Simulation summary

[LDA] Ti2InN MAX phase, point defect As_In, 25% As doping: mean density of states in a window of roughly ±0.4 eV centred on EF = 0.539 states/eV per atom
[HSE06] WCoGe (P31m), Sn substituting for Ge (9-fold site), 1 in 9 (remark: doubtful: the cells may be in different spin or electronic states, so their differences needn't come from the stated change): mean density of states in a window of roughly ±0.4 eV centred on EF = 0.455 states/eV per atom, DOS spin polarization near EF = -18.54 %, cell spin magnetic moment = 13.57 μ_B
[mBEEF] NiAg6Zn (P4/mmm): mean density of states in a window of roughly ±0.4 eV centred on EF = 0.390 states/eV per atom
[PBEsol] NbMo2Se6, neutral point defect Vac_Se (next to 1 Mo and 2 Nb) in a sheet, 27-atom simulation cell: mean density of states in a window of roughly ±0.4 eV centred on EF = 0.494 states/eV per atom, cell spin magnetic moment = 0.000 μ_B, maximum spin magnetic moment on a single atom = 0.000 μ_B
[PBEsol] Rh2Ga2Ge (C2/m): mean density of states in a window of roughly ±0.4 eV centred on EF = 0.510 states/eV per atom
[r2SCAN+rVV10] W5Mo7 (P2/m), vanadium substituting for molybdenum (site 4 of 4), 1 in every 14 substituted: mean density of states in a window of roughly ±0.4 eV centred on EF = 0.493 states/eV per atom
[HISS] CdSn6ZnO8 (Pm), neutral point defect Vac_Sn (site 2 of 6), 32-atom simulation cell: mean density of states in a window of roughly ±0.4 eV centred on EF = 0.035 states/eV per atom
[r2SCAN+rVV10] Hf2ZrCN2 (C2/m), H substituting for N, 1 in 10: mean density of states in a window of roughly ±0.4 eV centred on EF = 0.269 states/eV per atom
[PBEsol] Cu2HgPbSe4 (Amm2): mean density of states in a window of roughly ±0.4 eV centred on EF = 0.475 states/eV per atom
[r2SCAN+rVV10] La2Ni3P4 (P-4m2), Mn substituting for Ni (site 3 of 3), 1 in 12: mean density of states in a window of roughly ±0.4 eV centred on EF = 0.383 states/eV per atom, DOS spin polarization near EF = -5.60 %, cell spin magnetic moment = 4.026 μ_B, maximum spin magnetic moment on a single atom = 3.450 μ_B
[r2SCAN] TiPt4Ni3Si8 (Pm): mean density of states in a window of roughly ±0.4 eV centred on EF = 0.384 states/eV per atom
[r2SCAN] Ca3Ir2B (C2/c), neutral Ca vacancy (3-fold site), 24-atom cell: mean density of states in a window of roughly ±0.4 eV centred on EF = 0.391 states/eV per atom